Simulation summary

InGaS2, freestanding sheet, under an in-plane biaxial strain of -1% / HSE06 / calculated band-gap energy 3.26 eV